Formula  Symmetry  Case  Method  Mean outward NN displacement Δr around the defect [angstrom]  Displacement d_max of the most displaced host atom [angstrom]
Co3Ga2Al  P4/mmm  v_Al^{×}, 24-atom cell  PBEsol  -0.029  0.050
Y9In3O2  P-3m1  v_O^{×}, 28-atom cell  r²SCAN  0.034  0.089
MgAc2O4  I4/mmm  v_O^{×} (next to 2 Mg), 35-atom cell  r²SCAN  -0.046  0.055
MgCoCrS4  Imma  v_Co^{×}, 28-atom cell  PBEsol  0.268  0.481
ordered Sc0.75Ga0.25N  C2/m  v_N^{×} (next to 2 Ga and 4 Sc), 32-atom cell  r²SCAN  0.068  0.097
Cu3AlS4  I-42m  neutral Al-on-Cu antisite (site 1 of 2), 40-atom cell  r²SCAN  0.003  0.062
BaAgSn  P4/nmm  neutral Ba vacancy, 24-atom cell  r²SCAN  0.014  0.309
Ba2PdSe  R-3m  v_Ba^{×}, 28-atom cell  PBEsol  0.201  0.219